Simulation summary

| formula | space group | case | method | result |
|---|---|---|---|---|
| hexagonal Ru | P63/mmc | pair of substitutional tungsten (replacing ruthenium) and interstitial oxygen atoms, 96-site cell, 1.92 Å separation, no common host neighbours, O with 3 Ru neighbours | r2SCAN | change in relaxation volume upon pair formation -0.1 Å^3; maximum displacement d_max of the host atoms 0.38 angstrom; net Bader charge of tungsten 1.12 e; shortest tungsten-ruthenium distance 2.54 angstrom; off-centre shift of tungsten relative to its lattice site 0.23 angstrom; net Bader charge of oxygen -1.03 e |
| Mo | Im-3m | Cu-S pair (Cu on Mo's site and S on Mo's site), 108-site supercell, 3.06 Å apart, on lattice sites 3.15 Å apart, sharing 4 host neighbours | r2SCAN | change in relaxation volume upon pair formation -0.2 Å^3; maximum displacement d_max of the host atoms 0.06 angstrom; net Bader charge of copper -0.40 e; shortest copper-molybdenum distance 2.67 angstrom; off-centre shift of copper relative to its lattice site 0.17 angstrom; net Bader charge of sulfur -1.05 e |
| tetragonal Al2 Cu1 | I4/mcm | pair of oxygen and sulfur interstitials, θ phase, 96-site supercell, O–S distance 4.47 Å, no common host neighbours, O coordinated by 4 Al and S by 4 Al | r2SCAN | change in relaxation volume upon pair formation 0.2 Å^3; maximum displacement d_max of the host atoms 0.62 angstrom; shortest oxygen-aluminum distance 1.90 angstrom; shortest sulfur-aluminum distance 2.26 angstrom |
| cubic Ir | Fm-3m | Cu-O complex (substitutional Cu and off-center substitutional O on two Ir sites), cell with 108 lattice sites, actual separation 3.34 Å, nominal site separation 3.85 Å, 2 bridging host atoms, O 3-fold coordinated to Ir | r2SCAN | change in relaxation volume upon pair formation 0.2 Å^3; maximum displacement d_max of the host atoms 0.11 angstrom; net Bader charge of copper 0.38 e; shortest copper-iridium distance 2.70 angstrom; off-centre shift of copper relative to its lattice site 0.01 angstrom; net Bader charge of oxygen -0.79 e |
| cubic Co | Fm-3m | pair of substitutional titanium (replacing cobalt) and interstitial oxygen atoms, 108-site cell, d_pair = 1.83 Å, 3 host neighbors in common, CN(O–Co) = 3 | r2SCAN | change in relaxation volume upon pair formation 1.1 Å^3; maximum displacement d_max of the host atoms 0.36 angstrom; net Bader charge of titanium 1.46 e; shortest titanium-cobalt distance 2.52 angstrom; off-centre shift of titanium relative to its lattice site 0.05 angstrom; net Bader charge of oxygen -1.10 e |
| W | Im-3m | C-O pair (interstitial C and interstitial O), 108-site supercell, 2.51 Å apart, sharing 2 host neighbours, C beside 6 W, O beside 4 W | r2SCAN | change in relaxation volume upon pair formation -0.2 Å^3; maximum displacement d_max of the host atoms 0.35 angstrom; net Bader charge of carbon -1.60 e; shortest carbon-tungsten distance 1.94 angstrom; net Bader charge of oxygen -1.27 e; shortest oxygen-tungsten distance 1.95 angstrom |
| orthorhombic Ni1 Si1 | Pnma | nitrogen-oxygen complex with each atom occupying its own nickel vacancy in an off-centre position, MnP-type lattice, 96-site supercell, 2.67 Å apart on sites 3.85 Å apart, with 1 host neighbour(s) in common, N next to 3 Si and 1 Ni, O next to 3 Si | r2SCAN | change in relaxation volume upon pair formation -0.2 Å^3; maximum displacement d_max of the host atoms 0.46 angstrom; net Bader charge of nitrogen -2.20 e; shortest nitrogen-silicon distance 1.78 angstrom; off-centre shift of nitrogen relative to its lattice site 1.04 angstrom; net Bader charge of oxygen -1.73 e |